## Sr3Mn2Sb2Te2 (R-3m)
HSE06 results
calculated minimum direct band gap: 2.09 eV
calculated fundamental gap including spin–orbit effects: 0.95 eV